Computed values

Within rev-vdW-DF2, SiHI2 adsorbed on Si/Ti-terminated Ti5Si3(0001) (remark: the program warned about an electronic state; some starts fell apart, so it may be short-lived) is found to have a net Bader charge of the adsorbate of -0.84 e, a ΔWF on adsorption, 1.44 nm² per adsorbate of -0.03 eV and a highest harmonic wavenumber of the adsorbate of 1748 cm^-1. Within rev-vdW-DF2, HCO adsorbed on Mo(321) precovered with 9.0 CO per nm² (1.11 nm² cell) (remark: the layer rearranges into a higher form than its reference, and a lower one may exist; the layer has a lower arrangement that the search missed; the search may have missed a lower arrangement of the layer) is found to have a net Bader charge of the adsorbate of -0.94 e, a work-function difference between the surface with and without the adsorbate of -0.01 eV and a highest harmonic wavenumber of the adsorbate of 2951 cm^-1. CH3CH(CH3)OH/Ru(0001) precovered with dmpd at a density of 1.3 nm⁻² (1.59 nm² cell, dmpd: 2,4-dimethylpentadienyl) was studied in rev-vdW-DF2, where its net Bader charge of the adsorbate equals -0.04 e, its work-function difference between the surface with and without the adsorbate equals -0.28 eV and its highest harmonic wavenumber of the adsorbate equals 3324 cm^-1. IrCl3 adsorbed on Si-terminated IrSi(011) (b < a < c) precovered with 8.3 I nm⁻² (A = 1.57 nm²) was studied in rev-vdW-DF2 (remark: the layer rearranges into a higher form than its reference, and a lower one may exist; it may split as it lands), where its net Bader charge of the adsorbate equals -1.65 e, its work-function difference between the surface with and without the adsorbate equals 0.29 eV and its highest harmonic wavenumber of the adsorbate equals 317 cm^-1. SiH2CH3 adsorbed on Ru/Si-terminated CsCl-type RuSi(110) precovered with 6.2 CO per nm² (A = 0.97 nm²) was studied in rev-vdW-DF2, where its net Bader charge of the adsorbate equals 0.18 e, its work-function difference between the surface with and without the adsorbate equals -0.34 eV and its highest harmonic wavenumber of the adsorbate equals 3045 cm^-1. Within rev-vdW-DF2, SiH2I on Si-terminated PtSi(011) (cell axes b < a < c) pre-covered with 15.8 Si/nm² (A = 1.58 nm²) (remark: the surface itself rearranges; the layer rearranges into a lower form than its reference; the search may have missed a lower arrangement of the layer) is found to have a net Bader charge of the adsorbate of -0.01 e, a work-function difference between the surface with and without the adsorbate of 0.14 eV and a highest harmonic wavenumber of the adsorbate of 2159 cm^-1. Within rev-vdW-DF2, IrCp(CO) adsorbed on Ir(100) (remark: an adsorbate's ring lies on the surface, and has nearly left its metal) is found to have a net Bader charge of the adsorbate of -0.14 e, a ΔWF on adsorption, 1.19 nm² per adsorbate of -0.67 eV and a highest harmonic wavenumber of the adsorbate of 3044 cm^-1. atomic H adsorbed on Al-terminated Al3Ta(110) precovered with 17.2 H per nm² (A = 1.4 nm²) was studied in rev-vdW-DF2 (remark: the surface itself rearranges; the search may have missed a lower arrangement of the layer; may include a further rebuilding of the surface), where its net Bader charge of the adsorbate equals -0.68 e, its work-function difference between the surface with and without the adsorbate equals 0.32 eV and its highest harmonic wavenumber of the adsorbate equals 1841 cm^-1. Within rev-vdW-DF2, H2/Rh(211) (methylcyclopentadienyl precoverage 2.2 nm⁻²) (A = 1.78 nm²) (remark: an adsorbed state may be short-lived; it may split as it lands) is found to have a net Bader charge of the adsorbate of -0.04 e, a work-function difference between the surface with and without the adsorbate of -0.02 eV and a highest harmonic wavenumber of the adsorbate of 2425 cm^-1. Within r²SCAN+rVV10, dicobalt hexacarbonyl tert-butylacetylene adsorbed on GaN(0001), with OH on three in four of the top Ga atoms and H2O on the rest (coverage 0.95 per nm², intact) (remark: the slab has an unscreened polarization field; the surface is metastable, as it has a lower form) is found to have a net Bader charge of the adsorbate of -0.01 e and an adsorption-induced vacuum level shift of 0.19 eV. Al(C2H5)Cp adsorbed on Al/Cu-terminated η2-CuAl(001) (axes b < c < a) was studied in rev-vdW-DF2, where its net Bader charge of the adsorbate equals -1.04 e, its ΔWF on adsorption, 1.23 nm² per adsorbate equals -0.34 eV and its highest harmonic wavenumber of the adsorbate equals 3050 cm^-1. Ti(N(CH3)2)2(HCl)N adsorbed on N/Ti-terminated TiN(100) was studied in rev-vdW-DF2 (remark: some starts fell apart, so it may be short-lived), where its net Bader charge of the adsorbate equals -0.67 e and its ΔWF on adsorption, 1.07 nm² per adsorbate equals -0.36 eV. SiHCl3 on Si-terminated CoSi2(111) with 16.1 preadsorbed Si atoms per nm² (A = 1.12 nm²) was studied in rev-vdW-DF2, where its net Bader charge of the adsorbate equals -0.04 e, its work-function difference between the surface with and without the adsorbate equals -0.35 eV and its highest harmonic wavenumber of the adsorbate equals 2233 cm^-1. Si2H6 on Si-terminated tetragonal WSi2(112) with 4.0 N(CH3)2 nm⁻² preadsorbed (A = 1.24 nm²) was studied in rev-vdW-DF2, where its net Bader charge of the adsorbate equals 0.00 e, its work-function difference between the surface with and without the adsorbate equals 0.06 eV and its highest harmonic wavenumber of the adsorbate equals 2159 cm^-1. Within rev-vdW-DF2, Al(N(CH3)2)2 adsorbed on Al/Ru-terminated RuAl(110) is found to have a net Bader charge of the adsorbate of 0.53 e, a ΔWF on adsorption, 1.01 nm² per adsorbate of -0.92 eV and a highest harmonic wavenumber of the adsorbate of 3072 cm^-1. atomic H on CH3-precovered (8.8 nm⁻²) Al/Ir-terminated IrAl(110) (A = 1.02 nm²) was studied in rev-vdW-DF2, where its net Bader charge of the adsorbate equals -0.29 e, its work-function difference between the surface with and without the adsorbate equals -0.07 eV and its highest harmonic wavenumber of the adsorbate equals 1925 cm^-1. CH3C(C)CH adsorbed on the Al/Cu-terminated (101) surface of θ-CuAl2 was studied in rev-vdW-DF2, where its net Bader charge of the adsorbate equals -2.61 e, its ΔWF on adsorption, 1.41 nm² per adsorbate equals -0.27 eV and its highest harmonic wavenumber of the adsorbate equals 3021 cm^-1. Within r²SCAN+rVV10, Hf(NMe2)4 adsorbed on fluorinated rutile SnO2(110), with 4.7 terminal F and 4.7 bridging F per nm² (coverage 0.78 × 10¹⁴ cm⁻², molecular state) (remark: a lower structure may have been missed; at best metastable, as a reacted form is lower in r2SCAN+rVV10) is found to have a net Bader charge of the adsorbate of 1.74 e, an adsorption-induced vacuum level shift of -4.15 eV and an adsorbate spin magnetic moment from Hirshfeld partitioning (absolute value) of 1.99 μB. Ta(NH)I3 adsorbed on N-terminated ε-TaN(10-11) was studied in rev-vdW-DF2 (remark: a pose with a barely broken bond is lower; some starts fell apart, so it may be short-lived), where its net Bader charge of the adsorbate equals -0.52 e, its ΔWF on adsorption, 1.12 nm² per adsorbate equals 0.41 eV and its highest harmonic wavenumber of the adsorbate equals 3375 cm^-1. Mo(N(CH3)2)4 adsorbed on Si-terminated tetragonal MoSi2(112) precovered with 4.8 H per nm² (1.65 nm² cell) was studied in rev-vdW-DF2, where its net Bader charge of the adsorbate equals -0.52 e, its work-function difference between the surface with and without the adsorbate equals -1.37 eV and its highest harmonic wavenumber of the adsorbate equals 3064 cm^-1. Al(C2H5)(EtCp) adsorbed on Al-terminated NiAl(100) was studied in rev-vdW-DF2 (remark: an adsorbate's ring lies on the surface, and has nearly left its metal; some starts fell apart, so it may be short-lived), where its net Bader charge of the adsorbate equals -2.29 e, its ΔWF on adsorption, 1.49 nm² per adsorbate equals 0.10 eV and its highest harmonic wavenumber of the adsorbate equals 2991 cm^-1. SiH2I2/Si-terminated Mo3Si(110) with an F precoverage of 14.8 nm⁻² (A = 1.35 nm²) was studied in rev-vdW-DF2 (remark: the surface itself rearranges; the layer rearranges into a lower form than its reference; an adsorbed state may be short-lived; it may split as it lands; may include a further rebuilding of the surface), where its net Bader charge of the adsorbate equals 0.06 e, its work-function difference between the surface with and without the adsorbate equals 0.03 eV and its highest harmonic wavenumber of the adsorbate equals 2200 cm^-1. Pt(MeCp)Me3 adsorbed on Ge(100)-(2×1), with one OH and one H on each dimer, and every OH on the same side of the row (coverage 0.78 × 10¹⁴ cm⁻², molecular state) was studied in r²SCAN+rVV10, where its net Bader charge of the adsorbate equals 0.02 e and its adsorption-induced vacuum level shift equals -0.17 eV. SiH3SiHSiH3 adsorbed on Si-terminated NbSi2(10-12) precovered with 7.8 CH3 per nm² (1.53 nm² cell) was studied in rev-vdW-DF2 (remark: the surface itself rearranges; the layer rearranges into a higher form than its reference, and a lower one may exist; an adsorbed state may be short-lived; may include a further rebuilding of the surface), where its net Bader charge of the adsorbate equals -0.43 e, its work-function difference between the surface with and without the adsorbate equals 0.44 eV and its highest harmonic wavenumber of the adsorbate equals 2138 cm^-1.